DFT results

Q: What does r2SCAN on HSE06 geometries give for the Zr(Hf)–C(O) center in HfO₂ [Pca2₁, no. 29] (charge -1, spin 1/2, on the O site with 4 Hf at a mean 2.18 Å, about C1 symmetry, nucleus: Hf with 6 O at 2.08 to 2.31 Å and 1 C at 2.22 Å, 2.22 Å from the atom with the most spin) (remark: this charge is never the stable one; the electron may be partly the host's own; the isotropic part lacks core polarization)?
A: The isotropic component of the ¹⁷⁷Hf hyperfine tensor is 77.5 MHz and the dipolar ¹⁷⁷Hf hyperfine coupling constant T (A∥ = a_iso + 2T) is 11.6 MHz.